Simulation summary

Task: estimate the r²SCAN result for LiSb3O8 (P21/c).
Answer: mass per unit volume 6.11 g/cm^3, energy relative to competing phases -58 meV atom⁻¹ and E_coh per atom 4.32 eV atom⁻¹

Q: What does r²SCAN give for Sn2K2O3 (P42/nnm)?
A: The mass per unit volume is 4.05 g/cm^3, the energy relative to competing phases is -50 meV atom⁻¹ and the E_coh per atom is 3.96 eV atom⁻¹.
Experimentally, Sn2K2O3 (rhombohedral, R-3m) has a density of 3.98 g/cm³.

Task: estimate the r2SCAN+rVV10 result for Li7TaO6 (R3).
Answer: mass per unit volume 4.24 g/cm^3, energy relative to competing phases 38 meV atom⁻¹ and E_coh per atom 5.01 eV atom⁻¹

Task: estimate the r²SCAN result for AlGaPt (F-43m).
Answer: mass per unit volume 9.37 g/cm^3, energy relative to competing phases 8 meV atom⁻¹, E_coh per atom 4.84 eV atom⁻¹ and density of states at the Fermi level 0.36 per eV per atom

Task: estimate the r2SCAN+rVV10 result for Ba2MgSe3 (Pnma).
Answer: mass per unit volume 4.85 g/cm^3, energy relative to competing phases -8 meV atom⁻¹ and E_coh per atom 4.49 eV atom⁻¹

Task: estimate the r²SCAN result for Hf3Ta2C5 (R-3m).
Answer: mass per unit volume 13.39 g/cm^3, energy relative to competing phases 2 meV atom⁻¹, E_coh per atom 8.29 eV atom⁻¹ and density of states at the Fermi level 0.23 per eV per atom

Q: What does r2SCAN+rVV10 give for Cd14SnTe16 (Cm)?
A: The mass per unit volume is 5.76 g/cm^3, the energy relative to competing phases is 27 meV atom⁻¹ and the E_coh per atom is 2.46 eV atom⁻¹.

Q: What does r²SCAN give for Pt4Ru (R-3m)?
A: The mass per unit volume is 19.59 g/cm^3, the energy relative to competing phases is 11 meV atom⁻¹, the E_coh per atom is 5.81 eV atom⁻¹ and the density of states at the Fermi level is 1.55 per eV per atom.

Task: estimate the r²SCAN result for TaCu2RbS4 (C2/m).
Answer: mass per unit volume 5.03 g/cm^3, energy relative to competing phases 96 meV atom⁻¹, E_coh per atom 4.45 eV atom⁻¹ and density of states at the Fermi level 0.17 per eV per atom

Task: estimate the r²SCAN result for ThCoN (P42/mmc).
Answer: mass per unit volume 10.57 g/cm^3, energy relative to competing phases 271 meV atom⁻¹, E_coh per atom 6.03 eV atom⁻¹ and density of states at the Fermi level 0.45 per eV per atom

Task: estimate the r²SCAN result for Mg3YCa3LiSeS7 (Cm).
Answer: mass per unit volume 2.98 g/cm^3, energy relative to competing phases 34 meV atom⁻¹ and E_coh per atom 4.55 eV atom⁻¹

Q: What does r²SCAN give for Ir2SnTe (Pmmn)?
A: The mass per unit volume is 13.26 g/cm^3, the energy relative to competing phases is 193 meV atom⁻¹, the E_coh per atom is 5.05 eV atom⁻¹ and the density of states at the Fermi level is 0.51 per eV per atom.

Q: What does r²SCAN give for NbNaO3 (Pnma)?
A: The mass per unit volume is 4.66 g/cm^3, the energy relative to competing phases is 7 meV atom⁻¹ and the E_coh per atom is 5.93 eV atom⁻¹.
In experiments on NbNaO3 (lueshite, Pbcm), the density is 4.44 g/cm³.

Q: What does r²SCAN give for CoAcSi3 (I4mm)?
A: The mass per unit volume is 6.94 g/cm^3, the energy relative to competing phases is 52 meV atom⁻¹, the E_coh per atom is 4.95 eV atom⁻¹ and the density of states at the Fermi level is 0.39 per eV per atom.

Q: What does r2SCAN+rVV10 give for Ca3Cs4I10 (I4/mmm)?
A: The mass per unit volume is 3.98 g/cm^3, the energy relative to competing phases is 26 meV atom⁻¹ and the E_coh per atom is 3.25 eV atom⁻¹.

Q: What does r2SCAN+rVV10 give for CaF2 (Pnma)?
A: The mass per unit volume is 3.58 g/cm^3, the energy relative to competing phases is 24 meV atom⁻¹ and the E_coh per atom is 5.59 eV atom⁻¹.
In experiments on CaF2 (CaF2 type, Fm-3m), the density is 3.18 g/cm³. In experiments on CaF2 (Fm-3m), the cohesive energy is 374 kcal/mol.

Task: estimate the r²SCAN result for Zr12Li25CN23 (P1).
Answer: mass per unit volume 4.35 g/cm^3, energy relative to competing phases 26 meV atom⁻¹ and E_coh per atom 4.93 eV atom⁻¹

Task: estimate the r2SCAN+rVV10 result for Be12MgC5N2 (R-3m).
Answer: mass per unit volume 2.64 g/cm^3, energy relative to competing phases 9 meV atom⁻¹ and E_coh per atom 5.36 eV atom⁻¹

Q: What does MS2 give for δ-Al3Pd2?
A: The mass per unit volume is 6.16 g/cm^3 and the density of states at the Fermi level is 0.23 per eV per atom.
Experiment gives it a density of 6.132 g/cm³ (X-ray).

Q: What does r²SCAN give for Bi3NiMn4 (P2/m)?
A: The mass per unit volume is 8.24 g/cm^3, the energy relative to competing phases is 145 meV atom⁻¹, the E_coh per atom is 3.01 eV atom⁻¹ and the density of states at the Fermi level is 0.48 per eV per atom.

Task: estimate the r²SCAN result for AuPtCa2C8 (P-6m2).
Answer: mass per unit volume 5.62 g/cm^3, energy relative to competing phases 90 meV atom⁻¹, E_coh per atom 6.40 eV atom⁻¹ and density of states at the Fermi level 0.29 per eV per atom

Q: What does r2SCAN+rVV10 give for Ta4In2N5 (P-6m2)?
A: The mass per unit volume is 11.94 g/cm^3, the energy relative to competing phases is 125 meV atom⁻¹, the E_coh per atom is 6.70 eV atom⁻¹ and the density of states at the Fermi level is 0.30 per eV per atom.

Task: estimate the r2SCAN+rVV10 result for KYZnTe3 (Cmcm).
Answer: mass per unit volume 4.92 g/cm^3, energy relative to competing phases 15 meV atom⁻¹ and E_coh per atom 3.68 eV atom⁻¹

Q: What does r²SCAN give for Al2BeO4 (Fd-3m)?
A: The mass per unit volume is 3.71 g/cm^3 and the E_coh per atom is 6.37 eV atom⁻¹.
Experimentally, Al2BeO4 (chrysoberyl, Pnma) has a density of 3.73 g/cm³ (alexandrite variety).